Task: estimate the r2SCAN+rVV10 result for a Cl atom (bonded to Ta; one of 3 alike) of intact adsorbed TaCl5 on amorphous HfO2 with 6.7 F atoms/nm² (adsorbed at a surface density of 0.84 × 10¹⁴ per cm²) (remark: one small patch, and a learned potential made the glass; the surface is metastable, as it has a lower form).
Answer: bond distance R(Cl–Ta) 2.26 Å and z − z(top heavy atom of the adsorbate-free surface) 0.4 Å